Computed values

| compound | symmetry | method | result |
|---|---|---|---|
| CaY2CuAu2In3 | #38 | r2SCAN meta-GGA | magnitude of the Au quadrupole coupling constant 319 MHz; highest pure quadrupole resonance frequency of gold 161 MHz |
| Na6HgF12 | R-3 | r2SCAN meta-GGA | magnitude of the Hg quadrupole coupling constant 82.9 MHz; highest pure quadrupole resonance frequency of mercury 41.5 MHz |
| SrIrAs2 | #166 | r2SCAN meta-GGA | magnitude of the Ir quadrupole coupling constant 192 MHz; highest pure quadrupole resonance frequency of iridium 95.8 MHz |
| Ba2Ir2In3 | #12 | r2SCAN meta-GGA | magnitude of the Ir quadrupole coupling constant 499 MHz; highest pure quadrupole resonance frequency of iridium 269 MHz |